Computed values

SevenNet-l3i5 (machine-learned potential) gives monoclinic In₃GaPSb₃(010) surface [No. 8] (6.6 Å film) a γ_surf of 0.39 J/m^2. PBEsol gives a Pb_Sn center in monoclinic Zn₂Sn₂AsSb₃ [No. 5] (1 in 8) a calculated E_gap (HOMO-LUMO) of 0.000 eV. r2SCAN+SOC predicts that tetragonal MgScZr₂(110) surface [No. 99] (8.9 Å film) (remark: doubtful: it includes the strain energy of another functional's geometry) has a γ_surf of 1.38 J/m^2. PBEsol predicts that a Zr_Sc center (site 2 of 4) in monoclinic YSc₄InN₆ [No. 6] (1 in 16) has a calculated largest gap near E_F of 0.467 eV and a calculated E_gap (HOMO-LUMO) of 0.000 eV. r2SCAN gives rhombohedral Y₅Sc₃As₇P [No. 160] a ρ_calc of 5.128 g/cc, an average distance from each atom to its closest neighbor of 2.806 angstrom, an a-axis lattice constant of 8.043 angstrom, a lattice parameter c of 19.68 angstrom, a mean nearest-neighbour (NN) distance of arsenic for a coordination number of 6 of 2.847 angstrom and a mean nearest-neighbour (NN) distance of phosphorus for a coordination number of 6 of 2.818 angstrom. HSE12s predicts that tetragonal LaRhGa(100) surface [No. 129] (10.7 Å film) (remark: doubtful: it includes the strain energy of another functional's geometry) has a γ_surf of 1.08 J/m^2. HSE06 gives a Nb_Pd× center (site 2 of 4) in tetragonal Hf₂NbPd₉ [No. 123] (24-atom cell, from the pure elements) (remark: doubtful: it includes the strain energy of another functional's geometry) a defect formation energy of 2.19 eV. r2SCAN gives the (0001) surface of TiW3 [R-3m] (3.7 Å film) (remark: doubtful) an average DOS within approximately ±0.2 eV of the Fermi level of 0.846 states/eV per atom. r2SCAN+D3(BJ) gives a nanosheet of trigonal InSiTe₃ [No. 162] (2 layers) a directional harmonic mean hole mass ⟨1/m_h*⟩⁻¹ of 0.325 m₀. HSE06 gives SrBi2Al2O7 [R32] an a-axis lattice constant of 5.437 angstrom and a lattice parameter c of 23.49 angstrom. PBEsol gives monoclinic Mn₃ReO₆ [No. 14] (remark: not the ground state; doubtful) a bulk modulus B_0 of 181 GPa. WC predicts that the (110) surface of Ca2Sn2AsP [P4mm] (11.8 Å film) has a vacuum work function of 3.75 eV. PBEsol gives Be substituting for Fe in FeIr3 [P4/mmm] (1 in 8) an average DOS within approximately ±0.4 eV of the Fermi level of 1.058 states/eV per atom, a spin polarization P close to the Fermi level of 1.33 %, a M_tot per cell of 2.457 Bohr magnetons and a highest spin moment of any atom of 2.351 Bohr magnetons. PBEsol predicts that tetragonal Pb₂Sn₂S₃Se [No. 99] has a formation enthalpy of -0.50 eV/atom. PBEsol+DMFT gives a (010)-oriented surface of monoclinic FeCr₂S₄ (iron chromium sulfide) [No. 12] (7.8 Å film) a largest persistent d-electron local moment in the paramagnet of 1.561 Bohr magnetons, a max. instantaneous d moment of 2.423 Bohr magnetons and a ratio of the quasiparticle effective mass to the band mass of 2.583. r2SCAN predicts that the (11-20) surface of MoNiCu [P-6m2] (6.1 Å film) has a vacuum work function of 5.00 eV. PET-MAD-S 1.6 (machine-learned potential) predicts that tetragonal HfPd₂In(110) surface [No. 123] (7.1 Å film) has a γ_surf of 1.26 J/m^2. PBEsol predicts that rhombohedral Mn₂ZnC [No. 160] has a magnetic moment of 0.89 μ_B/atom. HISS predicts that the (100) surface of Mg2CdS2Se [Cmc21] (12.3 Å film) has an ionization potential of 7.17 eV. LDA predicts that a Sb_S center (next to 3 Cu and 1 Ge) in orthorhombic Cu₂GeS₃ (copper germanium sulfide) [No. 44] (1 in 15) has an average DOS within approximately ±0.4 eV of the Fermi level of 0.223 states/eV per atom. r2SCAN predicts that trigonal Ta₂Nb₂CN(112̄0) surface [No. 156] (4.7 Å film) has a γ_surf of 3.09 J/m^2. r2SCAN+D3(BJ) gives monoclinic HfS₂Cl₂ [No. 12] a median photon energy of the optical transitions of 7.152 eV. r2SCAN gives tetragonal NiCuIn₄(101) surface [No. 123] (3.6 Å film) a γ_surf of 0.81 J/m^2. SOGGA predicts that L21 TiPd₂Al(110) surface (10.9 Å film) (remark: doubtful: it includes the strain energy of another functional's geometry) has a γ_surf of 1.79 J/m^2. HSE06 predicts that monoclinic HfNb₂Mo₈(100) surface [No. 12] (7.8 Å film) has a calculated bandgap of 0.00 eV. PBEsol gives a Bᵢ× center in tetragonal ZrN (zirconium mononitride) [No. 139] (under +1.6% of biaxial strain in the (001) plane, 32-atom cell) an average DOS within approximately ±0.4 eV of the Fermi level of 0.295 states/eV per atom. r2SCAN predicts that vanadium replacing Zr in a sheet of ZrS₂ (zirconium(IV) sulfide) (6.25% V) has a M_tot per cell of 1 Bohr magnetons and a highest spin moment of any atom of 1.124 Bohr magnetons. PBEsol predicts that orthorhombic Sr₄Ag(010) surface [No. 43] (7.5 Å film) has an average DOS within approximately ±0.2 eV of the Fermi level of 0.950 states/eV per atom. HSE06 gives a Sb_Zn center in orthorhombic BaSrZnAs₂ [No. 36] (1 in 6) a calculated largest gap near E_F of 0.690 eV and a calculated E_gap (HOMO-LUMO) of 0.000 eV. HISS gives orthorhombic NiPdAuZn [No. 47] (remark: doubtful: the cell isn't fully relaxed) a magnetic moment of 0.24 μ_B/atom. r2SCAN gives trigonal CsKZn₂As₂(112̄0) surface [No. 164] (4.2 Å film) an ionization potential of 3.18 eV. r2SCAN predicts that tetragonal BaScSi(100) surface [No. 129] (9.5 Å film) has an average distance from each atom to its closest neighbor of 2.946 angstrom, a film thickness t from the outermost nuclear positions of 7.916 angstrom and a shortest nearest-neighbor distance of 2.681 angstrom.